compound & space group & functional & r.m.s. amplitude of vibration of chlorine parallel to the a axis at 298 K [Å] & rms displacement of Cl along the b axis at 298 K [Å] & Cl c-axis RMS displacement at 298 K [Å] \\
\hline
RbCuCl$_3$ & No. 15 & r2SCAN+rVV10 & 0.145 & 0.148 & 0.157 \\